Computed values

| formula | symmetry | case | method | remark | result | experiment |
|---|---|---|---|---|---|---|
| RbLaS2 | R-3m | temperature: 300 | Boltzmann equation in PET-OMat, on a structure that the potential relaxed and DFT didn't | - | MLIP-BTE ⟨κ<sub>lat</sub>⟩ at 300 K 2.60 W/(m·K); lattice thermal conductivity along the most conductive direction at 300 K from the Boltzmann transport equation with a machine-learned potential 3.10 W/(m·K); LTC in the most thermally resistive direction at 300 K from the phonon Boltzmann equation with MLIP force constants 1.60 W/(m·K); κ<sub>L</sub> anisotropy (max/min) at 300 K from the phonon BTE with an ML potential 1.94; average isotopically pure lattice thermal conductivity at 300 K (BTE, machine-learning potential) 2.61 W/(m·K); average phonon linewidth-to-frequency ratio at 300 K from the Boltzmann transport equation with a machine-learned interatomic potential 2.58 % | - |
| 1T-TiLiS<sub>2</sub> | P-3m1, trigonal | - | r2SCAN+rVV10, from the Fermi surface | - | ⟨ω<sub>p</sub>⟩ 2.53 eV | - |
| B1 PbSe | - | - | Slack's formula on r2SCAN's elastic constants | - | κ<sub>lat</sub> at 300 K from Slack's equation 9.6 W/(m·K) | thermal conductivity = 0.017 W/(cm K) (298 K, lattice part) |
| cubic Ga<sub>2</sub>V<sub>3</sub>N | P4<sub>1</sub>32, cubic | - | r2SCAN | - | ρ 7.22 g/cm^3; energy above the convex hull of competing phases 5 meV per atom; cohesive energy 4.77 eV/atom; density of states at the Fermi level 0.45 per eV per atom | density = 7.01 g/cm³ (cubic, calculated from X-ray cell) |
| cubic Fe<sub>3</sub>Li<sub>2</sub>F<sub>8</sub> | P4<sub>3</sub>32, cubic | - | r2SCAN+U | - | net magnetization 0.92 μ_B/atom | - |
| monoclinic SbS<sub>2</sub> | C2/m, monoclinic | - | strained cells' stresses (r2SCAN+rVV10) | - | longitudinal modulus C<sub>L</sub> as entered in AMSET 54 GPa | - |
| monoclinic Pb<sub>7</sub>Hg<sub>4</sub>Ba<sub>3</sub> | C2/m, monoclinic | - | r2SCAN | - | formation energy -0.44 eV/atom | - |
| orthorhombic GaNaK<sub>2</sub>As<sub>2</sub> | Ibam, orthorhombic | - | r2SCANh | without LO-TO splitting | highest Γ-point phonon frequency 230 cm-1 | - |
| monoclinic BiBr<sub>2</sub>Cl | C2/m, monoclinic | - | HSE06+D3 | - | computed bandgap energy 3.58 eV | - |
| trigonal K<sub>3</sub>I<sub>2</sub>Br | P-3m1, trigonal | - | r2SCAN, without spin-orbit coupling, over all directions | - | electron effective mass m* 0.38 mₑ | - |
| cubic Zn<sub>2</sub>AcCa | Fm-3m, cubic | - | PBEsol | - | computed bandgap energy 0.00 eV | - |
| hexagonal SnZnY | P6<sub>3</sub>/mmc, hexagonal | wavelength: 633, thickness: 10 | r2SCAN+rVV10, from the optical spectrum | - | plasma frequency of the conduction electrons 2.30 eV | - |
| CuAu-ordered CuInS2 | P-4m2 | temperature: 300, mass of: In, mass: 31.0 | Boltzmann equation in r2SCAN, with In's mass set to 31 | - | off-diagonal share of the phonon thermal conductivity at 300 K from r2SCAN Boltzmann transport with one atomic species assigned a different mass 1.43 %; four-phonon scattering fraction for heat-carrying modes at 300 K from the Boltzmann transport equation with r2SCAN and an altered atomic mass for one element 18.9 %; phonon MFP at 50% κ<sub>L</sub> accumulation at 300 K from the r2SCAN BTE with the atomic mass of one element modified 135.9 nm; r2SCAN phonon thermal conductivity in the a direction at 300 K from Boltzmann transport theory with one element's mass artificially altered 7.36 W/(m·K); κ<sub>L</sub> along b at 300 K (r2SCAN, phonon BTE, modified mass for one element) 7.36 W/(m·K); c-axis lattice thermal conductivity at 300 K from the Boltzmann transport equation in r2SCAN with the atomic mass of one element altered 6.19 W/(m·K) | - |
| tetragonal WNiSr<sub>2</sub>O<sub>6</sub> (100) | I4/m, tetragonal | - | r2SCAN+U | - | γ<sub>surf</sub> 1.16 J/m2 | - |
| FeCr2Se4 | C2/m | (001) surface | r2SCAN | - | γ<sub>surf</sub> 0.40 J/m2 | - |
| orthorhombic RhSr<sub>2</sub>O<sub>3</sub> | Immm, orthorhombic | - | r2SCAN | - | cell volume per atom 15.0 Å³ per atom | - |
| cubic In<sub>2</sub>HgS<sub>4</sub> | Fd-3m, cubic | - | Boltzmann equation in r2SCAN | - | fractional contribution of intermode tunnelling to κ<sub>ph</sub> at T = 300 K from the phonon Boltzmann equation in r2SCAN 17.00 %; ratio of largest to smallest principal lattice thermal conductivity at 300 K from the phonon Boltzmann equation at the r²SCAN level 1.00; minimum over directions of the lattice thermal conductivity κ<sub>l</sub> at 300 K from r2SCAN Boltzmann transport 1.63 W/(m·K); mean relative phonon linewidth at 300 K (BTE, r2SCAN) 3.90 %; average κ<sub>L</sub> at 300 K (BTE, r2SCAN) 1.63 W/(m·K); isotropically averaged lattice contribution to the thermal conductivity for a crystallite size of 20 nm at 300 K (DFT, r2SCAN) 1.02 W/(m·K) | - |
| orthorhombic Ag<sub>3</sub>CaBa | Cmcm, orthorhombic | - | r2SCAN | - | cell volume per atom 28.6 Å³ per atom | - |
| monoclinic Al<sub>4</sub>GdNd<sub>3</sub>O<sub>12</sub> (100) | Pm, monoclinic | - | r2SCAN | - | γ<sub>surf</sub> 1.80 J/m2 | - |
| monoclinic Cd<sub>3</sub>AgCl<sub>8</sub> (20-1) | C2/m, monoclinic | - | r2SCAN+rVV10 | - | γ<sub>surf</sub> 0.11 J/m2 | - |
| rhombohedral ordered MgSe<sub>0.75</sub>S<sub>0.25</sub> | R3m, rhombohedral | - | DD-r2SCANH with spin-orbit coupling | - | computed bandgap energy 4.56 eV | - |
| Ba2Ge3 | Cmcm | - | r2SCAN, from the Fermi surface | - | ⟨ω<sub>p</sub>⟩ 3.16 eV | - |
| Y3ThP4 | Cmmm | - | r2SCAN | - | K<sub>0</sub> 97 GPa | - |
| tetragonal In<sub>5</sub>IrNa | P4/mmm, tetragonal | - | r2SCAN | - | ρ 8.18 g/cm^3; energy above the convex hull of competing phases 25 meV per atom; cohesive energy 3.12 eV/atom; density of states at the Fermi level 0.35 per eV per atom | - |
| rhombohedral AlCdSbTe | R3m, rhombohedral | - | Boltzmann equation in r2SCAN+rVV10 | - | fractional contribution of intermode tunnelling to κ<sub>ph</sub> at T = 300 K from the phonon Boltzmann equation in r2SCAN 0.47 %; ratio of largest to smallest principal lattice thermal conductivity at 300 K from the phonon Boltzmann equation at the r²SCAN level 1.40; lowest directional κ<sub>L</sub> at 300 K (r2SCAN+vdW) 6.47 W/(m·K); mean relative phonon linewidth at 300 K (BTE, r2SCAN) 1.01 %; average κ<sub>L</sub> at 300 K (BTE, r2SCAN) 8.18 W/(m·K) | - |
| Sr2TmTaO6 | P21/c | - | r2SCAN | - | r2SCAN Boltzmann-transport lattice thermal conductivity κ<sub>l</sub> along the best-conducting direction at 300 K 3.54 W/(m·K) | - |
| Ho2NiSi | Amm2 | - | r2SCAN | 4f levels left out | computed bandgap energy 0.00 eV | - |
| monoclinic ZnBa<sub>2</sub>O<sub>3</sub> (010) | C2/c, monoclinic | - | r2SCAN+rVV10 | - | γ<sub>surf</sub> 0.78 J/m2 | - |
| CdZnGe2As4 | I-4 | - | r2SCAN+rVV10 | - | formation energy -0.16 eV/atom | - |
| orthorhombic Hf<sub>4</sub>NaN<sub>5</sub> | Immm, orthorhombic | - | Ziman's formula (on r2SCAN's electron-phonon coupling, with PBEsol's spin-orbit correction) | - | temperature coefficient of the phonon-limited resistivity at 300 K 0.421 % per K | - |
| trigonal ordered Hg<sub>0.5</sub>Cd<sub>0.5</sub>S | P3m1, trigonal | - | r2SCAN+rVV10 | - | cell volume per atom 25.3 Å³ per atom | - |
| tetragonal Au<sub>3</sub>Pd<sub>4</sub>Mn | I4/mmm, tetragonal | - | r2SCAN | - | modulus of elasticity in shear 45 GPa; modulus of elasticity 124 GPa | - |